Compound, Symmetry, System, Method, Remark, Result
a free-standing (001) film of 2 cation layers cut from monoclinic (P21/c) HfO2, -, bare, r2SCAN+rVV10, not checked against measurements; it may have no barrier to the lower form; only metastable, mean cation–anion bond length in cation layer 1 (numbered from the higher-vacuum-level side) 2.060 Å; mean cation–anion bond length in cation layer 2 (numbered from the higher-vacuum-level side) 2.044 Å
non-crystalline SiO2 with 4.1 surface OH groups per square nanometer, -, "reaction nPrCOOH → C4H7O2* + H* (by O-H scission, opening one of the surface's Si-O bonds; nPrCOOH = butanoic acid), in-plane cell area 1.45 nm²", r2SCAN+rVV10, one patch of a glass that a learned potential made; the slab has a lower form, H–O bond length of the newly formed bond in the product 0.97 Å; O–Si bond length of the newly formed bond in the product 1.62 Å
InGaZnO4 in the amorphous phase, -, "O atom (bonded to 2 In and 1 Zn; 2.95 Å from the defect) at an O vacancy holding one H (charge +1; as H on metal; the missing O was bonded to 1 In, 1 Ga and 2 Zn; nearest metals Ga at 2.0 Å, Zn at 2.2 Å, Zn at 2.4 Å, In at 3.0 Å and Ga at 3.1 Å)", r2SCAN meta-GGA, "not checked against measurements; a learned potential made the glass; without the cell's charged background, about 0.2 eV higher per unit of positive charge; with the core hole its sign may differ", "initial-state O 1s core-level binding energy shift relative to the O average in the defect-free film -0.86 eV; O 1s binding energy shift in the initial-state approximation, relative to the same atom without the defect 0.20 eV"
diamond cubic elemental silicon, Fd-3m, "complex formed by interstitial hydrogen and a substitutional germanium atom, charge 0, spin 1/2, about C3v symmetry, nucleus: Si with 4 Si at 2.35 to 2.36 Å, 5.75 Å from the atom with the most spin, mean of 3 alike", DD-PBE0 on HSE06 geometries, this charge is never the stable one; probably depends on the cell's size; the isotropic part lacks core polarization, isotropic hyperfine constant a(²⁹Si) -10.0 MHz; axial component b of the ²⁹Si hyperfine tensor (A∥ = a + 2b) -0.24 MHz
clean Co(0001), -, "reaction WF6 → WF5* + F*, in-plane cell area 0.84 nm²", r2SCAN+rVV10, -, "dTS(W–F) of the bond cleaved in the reaction 2.77 Å; lower bound on ν_imag of the transition state 102 1/cm; ZPE correction to the transition-state energy, relative to the separated reactants -0.03 eV"
diamond-cubic germanium, Fd-3m, "interstitial titanium, M_tot = 2 μ_B at q = +2, M_tot = 3 μ_B at q = +1", HISS, -, ΔQ in the one-dimensional configuration coordinate diagram (+2/+1) 1.33 amu^½ Å; ΔR_max between charge states +2 and +1 0.07 Å
"aqueous conversion of [HfCl2(OH)3(H2O)]⁻ (octahedral, singlet) to [HfCl2(OH)3(H2O)2]⁻ (pentagonal bipyramidal, singlet)", -, atom balance closed with H2O(liq), LC-ωPBE-D3(BJ)/SMD//B3LYP-D4 with no outer waters, not checked against measurements, "standard Gibbs energy change (ΔG°, 25 °C) 40.3 kJ mol⁻¹"
bixbyite In2O3, Ia-3, "Mo on In's site, C2-symmetric In site, charge +3, no free-carrier scattering, 1e20 defects/cm³", HSE06 (partly with r2SCAN force constants) + T-matrix and Boltzmann transport, the same calculation in r2SCAN missed its lab check on dopants that give free carriers; the defect's scattering is probably a little low, lattice thermal conductivity κL at 300 K including only the force-constant perturbation of the defect 10.2 W/m·K
bare TiN(100), -, "reaction Ru(tmm)(CO)3 → Ru(tmm)(CO)2* + CO* (Ru(tmm)(CO)3 = tricarbonyl(trimethylenemethane)ruthenium) at a full inhibitor layer of trimethoxy(propyl)silane (bound by Si(nPr)(OMe)3 → SiC5H13O2* + CH3O*; 1.7 per nm²), 1.78 nm² cell, gas at 10 Pa", transition-state theory on r2SCAN+rVV10, "not checked against measurements; its electronic state is in doubt; no saddle was found; the product can fall back, so it assumes a further step that takes 1 s; the products lie above the transition state; with estimated vibrations", "log10 of the net rate per site in s⁻¹ at 150 °C, ignoring competing reactions -16.0; log10 of the net rate per site in s⁻¹ at 250 °C, ignoring competing reactions -15.6; log10 of the net rate per site in s⁻¹ at 350 °C, ignoring competing reactions -15.2"
Te-substitutional Y in freestanding ML 2H-MoTe2, -, -, r2SCAN+rVV10 with spin–orbit coupling, such values missed their lab check, (+1/0) donor level above the valence band 0.11 eV; (+1/0) donor level below the conduction band 0.92 eV; charge-state transition energy E(+1/0) on the absolute vacuum scale -4.83 eV; (0/−1) acceptor level above the valence band 0.83 eV; (0/−1) acceptor level below the conduction band 0.21 eV; charge-state transition energy E(0/-1) on the absolute vacuum scale -4.11 eV
cubic CaF2 (calcium difluoride), Fm-3m, interstitial nitrogen, G0W0 from r2SCAN + r2SCAN relaxation energies, a lower state may be missing; the guest may have taken a host atom's site; an unsure finite-size correction; the host's gap may be too narrow; not converged with the cell's size; not checked against measurements, (−2/−3) triple acceptor level above the valence band 9.87 eV
the gas-phase reaction Ti(NMe2)3(OtBu) → Ti(NMe2)3 + OtBu, -, -, a collision-limit estimate on CCSD(T)//PBE0-D3(BJ), not checked against measurements, common logarithm of an upper bound on the high-pressure-limit rate constant in s⁻¹ at 200 °C -32.9; common logarithm of an upper bound on the high-pressure-limit rate constant in s⁻¹ at 300 °C -23.8; common logarithm of an upper bound on the high-pressure-limit rate constant in s⁻¹ at 400 °C -17.3
breaking of the silicon-silicon bond in SiHF2-SiH3 (a molecular model of silicon) by the F⁻ ion in water, -, "1 M etchant, 3 more waters treated explicitly, associative channel", LC-ωPBE-D3(BJ)/SMD//B3LYP-D4, this method missed its lab check; the change with temperature is unreliable, "log₁₀(k_TST/s⁻¹) per bond (80 °C, [etchant] = 1 M) -0.1"
CNH2 adsorbed on Al/Ir-terminated IrAl(110), -, -, optB88-vdW//rev-vdW-DF2, the same calculation in rev-vdW-DF2 missed its lab check, "formation energy relative to CH4(g), NH3(g) and H2(g) 1.08 eV"
cyclo-CH2CH2CH2CH2CH2CH2CH2CH2 adsorbed on Ru(0001), -, -, detailed balance with unit sticking on r2SCAN+rVV10//rev-vdW-DF2, the same calculation in rev-vdW-DF2 missed its lab check on binding energies, common logarithm of the desorption rate coefficient k_des in s⁻¹ at 200 °C 4.8; common logarithm of the desorption rate coefficient k_des in s⁻¹ at 300 °C 6.9; common logarithm of the desorption rate coefficient k_des in s⁻¹ at 400 °C 8.3
amorphous oxide of In and Ga in the atomic ratio 3:1, -, "In atom (with a share of the trapped electrons; neighbours O at 2.11, 2.13, 2.23, 2.31 and 2.38 Å; nearest metal Ga at 2.78 Å; 1.95 Å from the defect) at an O vacancy (charge 0; the missing O was bonded to 2 In and 1 Ga; nearest metals Ga at 1.6 Å, In at 2.0 Å, In at 2.6 Å, In at 2.9 Å and In at 3.7 Å)", r2SCAN meta-GGA, not checked against measurements; a learned potential made the glass; with the core hole its sign may differ, "initial-state In 1s core-level binding energy shift relative to the In average in the defect-free film 0.13 eV; In 1s binding energy shift in the initial-state approximation, relative to the same atom without the defect 0.20 eV"